Calculated properties

Crystal; Space group; System; Method; Remark; Result
Li-substituted wurtzite Zn0.67Mg0.33O, 4.17% on cation sites, with 2.08% of O sites vacant to compensate; -; zero pressure, single Zn30Mg16Li2O47 SQS realization, lowest switching path found with all atoms free to move independently, 48 f.u.; DFT (r2SCAN); "not checked against measurements; its saddle is one of uniform reversal"; ΔEsw (switching barrier) 45.1 meV per formula unit
bare Al(111) slab; -; "Cl atom (in BCl2; bonded to B, and to Al of the surface) of the adsorbed product of the step BCl3 → BCl2* + Cl*, surface coverage 0.91 nm⁻²"; PBEsol ΔSCF on r2SCAN+rVV10 geometries; "its lab check passed, but had no case like this; the product may have lower forms"; BE(Cl 2p3/2) relative to the Fermi edge with single-line experimental calibration 199.51 eV
the gas-phase dissociation MnCp(CO)2(PF3) → Mn(CO)2(PF3) + Cp; -; -; r2SCAN-D4//ωB97X-D3(BJ); "not checked against measurements; the double hybrid and the other functionals disagree"; bond cleavage energy at 0 K 4.89 eV
cubic C; Fd-3m, No. 227; beryllium substitutional next to an oxygen substitutional, net spin moment: 0 μB for charge 0, 1 μB for charge -1; DFT (r2SCAN); -; "configuration coordinate displacement ΔQ for the 0/-1 transition 1.46 amu^½ Å; largest single-atom relaxation between charge states 0 and -1 0.27 angstrom"
initially bare anatase TiO2(001) surface at an adsorbed HF coverage of 1.6 nm⁻²; -; removal of one surface atom as H2O(g), surface area of 1.28 nm² per cell; rev-vdW-DF2//r2SCAN+rVV10; "not checked against measurements; a rebuilt layer, which a real surface needn't reach; an upper bound; the starting surface has a lower form"; lowest-energy removal cost among the sites examined, any ligands taken off the surface 2.62 eV
adsorbate-free Pt(111) surface; -; ordered monolayer of the phosphonic acid C18H39O3P (R-PO(OH)2 → RPO3H* + ½ H2, R = octadecyl), 3.75 molecules/nm², 1 per cell; rev-vdW-DF2; "this kind of calculation missed its lab check; such changes were mostly too negative"; overlayer-induced change in work function ΔW -1.78 eV
gaseous GaMe2(hmds); -; name: (bis(trimethylsilyl)amido)dimethylgallium; G0W0@ωB97X-D3(BJ)//ωB97X-D3(BJ); -; IE of occupied level 1, numbered from the top with degenerate levels merged 8.6 eV
MgF2(110) surface; -; ligand transfer F* + GeCl4 → Cl* + GeFCl3, which hands Cl to a top Mg atom (originally bonded to 5 F), surface area of 1.58 nm² per cell; ωB97M-V//r2SCAN+rVV10; "not checked against measurements; the ligand ends on another atom"; ΔE (separated reactants → separated products) 0.42 eV
monoclinic HfO2; P21/c; Lu on Hf's site next to interstitial Cu, charge -1, spin 1/2, about C1 symmetry, nucleus: Hf with 7 O at 2.07 to 2.28 Å and 1 Cu at 2.69 Å, 2.69 Å from the atom with the most spin; PBEsol on HSE06 geometries; "hardly checked against measurements for such a metal; this charge is never the stable one; the orbital term is left out, and may be large; the isotropic part lacks core polarization"; "¹⁷⁷Hf isotropic hyperfine parameter a_iso 0.22 MHz; ¹⁷⁷Hf dipolar HFC A_dip (A∥ = A_iso + 2A_dip) 3.11 MHz"
ordered Hf0.5Zr0.5O2; Pc, No. 7; aluminum substituting for zirconium next to interstitial hydrogen, net spin moment: 0 μB for charge 0, 1 μB for charge -1; DFT (r2SCAN); "one charge is never the lowest (negative U); one charge would lose its carrier to a band; such values missed their lab check"; "relaxation energy in charge state 0, from the equilibrium geometry of charge state -1 0.97 eV; HR factor, q = 0, starting at the q = -1 geometry 23; effective phonon energy at charge 0, 0/-1 configuration coordinate 35 meV; effective phonon energy at charge -1, 0/-1 configuration coordinate 30 meV"
amorphous MgAl2O4 network; -; one He atom, at one cell's bottleneck, in a ring of 4 Al and 4 O atoms, centred 1.67 Å from the nearest atom of the undisturbed glass, closest contact He to Al 2.00 Å; r2SCAN+rVV10; "not checked against measurements; a learned potential made the glass; bonds of the glass change"; "gas permeation barrier, taken as the maximum insertion energy along the easiest path through the glass with respect to the free gas 1.68 eV; overall diffusion barrier along the optimal minimum-energy path (MEP) through the glass, referenced to the lowest-energy site 1.45 eV; ZPVE contribution to the permeation energy barrier 0.09 eV"
vacant oxygen site near the boundary between (11-20)-oriented ZnO and its amorphous Al2O3 overlayer; -; distance into ZnO from interface 2: 0.6 Å, first coordination shell of 1 Al and 3 Zn; hybrid DFT (HSE06); "one site in one model; this method missed its lab check"; effective correlation energy U_eff at charge state +1 -0.44 eV